LAK with a full core hole on r²SCAN geometries gives an O atom (neighbours Ga at 1.83 Å (which has 4 O), In at 2.10 Å (5 O), In at 2.30 Å (5 O)) in amorphous InGaZnO4 cooled from the melt at 270 K/ps (defect-free, quenched sample 3, 1 eV broadening, energy scale calibrated to ZnO's measured peak) (remark: such values missed their lab check; a learned potential made the glass) an O K-edge XANES onset energy at σ = 0.25 Mb of 531.35 eV, a center of gravity of the O K-edge absorption from 528 to 548 eV of 538.19 eV, a location of the 1st of 3 maxima in the O K-edge absorption cross-section of 533.0 eV, an energy of the 2nd of 3 peaks in the O K-edge XANES of 535.5 eV and a position of the 3rd of 3 oxygen K-edge X-ray absorption peaks of 539.2 eV.